Computed values

compound; symmetry; system; functional; remark; result
Ag₂HgPbS₂Te₂; No. 42; -; GGA-PBEsol; -; lowest zone-center optical phonon frequency (negative if imaginary) 28.60 cm-1
hexagonal Co₂Ge; -; -; SevenNet-l3i5 (machine-learned potential); -; lowest zone-center optical phonon frequency (negative if imaginary) -80.76 cm-1
RbC2O2; C2/m; -; r2SCAN meta-GGA; doubtful: it relaxed to a cell whose proportions differ from the given one's by over 8%; "lowest zone-center optical phonon frequency (negative if imaginary) 73.54 cm-1; ⟨ε∞⟩ 2.597; static refractive index n(0) averaged over directions 1.611"
HfCoGe₂; No. 129; +4.5% biaxial strain in the (110) plane; PET-OMat-S (machine-learned potential); -; lowest zone-center optical phonon frequency (negative if imaginary) 66.51 cm-1